Simulation summary

antifluorite Na₂O, +2.4% [111] uniaxial strain / LDA / lowest zone-center optical phonon frequency (negative if imaginary) 247.2 1/cm / ε∞ (isotropic average) 3.149 / polarization-averaged long-wavelength refractive index 1.775
In2TeSe (R3m) / LDA / lowest zone-center optical phonon frequency (negative if imaginary) 36.16 1/cm
hcp Pd (P63/mmc) / optB86b-vdW / lowest zone-center optical phonon frequency (negative if imaginary) 65.73 1/cm
L10 PdFe, under 2.5 GPa pressure / PBEsol / lowest zone-center optical phonon frequency (negative if imaginary) 179.5 1/cm
HfSi₅N₈ (I4̄) / PET-MAD-S 1.6 (machine-learned potential) / lowest zone-center optical phonon frequency (negative if imaginary) 99.54 1/cm
ordered Ge₀.₂₅Si₀.₇₅ (C2/m), under 1 GPa pressure / PET-OMat-S (machine-learned potential) / lowest zone-center optical phonon frequency (negative if imaginary) 90.59 1/cm
Al4PAs2Sb (Pmm2), +1.6% uniaxial strain along [100] / PBEsol / lowest zone-center optical phonon frequency (negative if imaginary) 66.25 1/cm
MgI₂ (magnesium iodide), ultrathin sheet, uniaxially strained in-plane by -0.8%, normal to a shortest lattice vector / vdW-DF-cx / lowest zone-center optical phonon frequency (negative if imaginary) 62.34 1/cm
Cr-Fe-Co-Ni compound CrFe₂Co₂Ni₇ (P4̄m2) / MEAM (force field) / lowest zone-center optical phonon frequency (negative if imaginary) 97.84 1/cm
CaSrTi2O6 (Amm2) / SevenNet-l3i5 (machine-learned potential) / lowest zone-center optical phonon frequency (negative if imaginary) -27.18 1/cm
KCdI₃ (potassium cadmium iodide) (Pm3̄m), under 4 GPa pressure / CHGNet 0.3.0 (machine-learned potential) / lowest zone-center optical phonon frequency (negative if imaginary) -47.52 1/cm
hexagonal-diamond Ge (P63/mmc) / PET-MAD-S 1.6 (machine-learned potential) / lowest zone-center optical phonon frequency (negative if imaginary) 61.02 1/cm
SnSeO₄ (Pnma) / MACE-MPA-0 (machine-learned potential) / lowest zone-center optical phonon frequency (negative if imaginary) 18.23 1/cm
ordered Ga₀.₇₅In₀.₂₅Sb (Cm) / MACE-MPA-0 (machine-learned potential) / lowest zone-center optical phonon frequency (negative if imaginary) 42.70 1/cm
TaP (P-6m2) / PBE / lowest zone-center optical phonon frequency (negative if imaginary) 330.1 1/cm
WPt (P4/mmm) / PBEsol / lowest zone-center optical phonon frequency (negative if imaginary) 111.3 1/cm
MgO (magnesium oxide) (P4₂/mnm), constrained to the ZnO lattice / PBEsol / lowest zone-center optical phonon frequency (negative if imaginary) 102.0 1/cm
AlB2-type NbB₂ (P6/mmm) / PBEsol / lowest zone-center optical phonon frequency (negative if imaginary) 437.8 1/cm
PbSnTe₂ (lead tin telluride) (R3̄m) / MACE-MPA-0 (machine-learned potential) / lowest zone-center optical phonon frequency (negative if imaginary) 25.60 1/cm
Ta-Cu compound Ta₃Cu (Pm3̄m) / PET-OMat-S (machine-learned potential) / lowest zone-center optical phonon frequency (negative if imaginary) 135.2 1/cm
cubic SnKI₃ / PET-MAD-S 1.6 (machine-learned potential) / lowest zone-center optical phonon frequency (negative if imaginary) -47.83 1/cm
La₄N₃F₃ (P2/m) / PET-MAD-S 1.6 (machine-learned potential) / lowest zone-center optical phonon frequency (negative if imaginary) -70.07 1/cm
RbOH (Cmcm), biaxial ε∥ = +1%, (001) plane / revPBE (remark: doubtful: it relaxed to a cell whose proportions differ from the given one's by over 8%) / lowest zone-center optical phonon frequency (negative if imaginary) 50.41 1/cm
Pb3Zr2Se7 (I4/mmm) / PBE / lowest zone-center optical phonon frequency (negative if imaginary) -82.30 1/cm